Calculated properties

Calculations on Ti-site W in antiferrodistortive STO (charge +1, spin 1/2, about C1 symmetry, nucleus: Ti with 6 O at 1.88 to 2.02 Å, 3.92 Å from the atom with the most spin) with PBEsol on HSE06 geometries (remark: hardly checked against measurements for such a metal; much of the isotropic part may be the PAW potential's error; some of the distortion may be the host's own; the orbital term is left out, and may be large) yield an isotropic part of the ⁴⁷Ti hyperfine tensor of 3.98 MHz.

Calculations on Mg on Ti's site next to interstitial H in rutile TiO2 (space group P42/mnm) (charge 0, spin 1/2, about C1 symmetry, nucleus: Ti with 6 O at 1.84 to 2.09 Å, 2.09 Å from the atom with the most spin) with r²SCAN on HSE06 geometries (remark: this charge is never the stable one; in a test radical the isotropic part was over 25% off the all-electron value) yield an isotropic part of the ⁴⁷Ti hyperfine tensor of 4.70 MHz and a ⁴⁷Ti anisotropic hyperfine coupling b (A∥ = a + 2b) of -0.21 MHz.